Simulation summary

Compound; Case; Functional; Remark; Shortest bond from adsorbate Ni to surface Al [Å]; Shortest bond from adsorbate N to surface Al [Å]; Shortest bond from adsorbate Cl to surface Al [Å]; Longest Ni-C bond length within the adsorbate [Å]; Longest C-C bond length within the adsorbate [Å]; Longest C-N bond length within the adsorbate [Å]
Ni(tmeda)(C2H4)Cl adsorbed on Al/Ni-terminated NiAl(110); tmeda: tetramethylethylenediamine; rev-vdW-DF2; "a bond is so stretched that an adsorbate may be little more than its pieces; some starts fell apart, so it may be short-lived"; 2.38; 2.27; 2.39; 2.11; 1.52; 1.49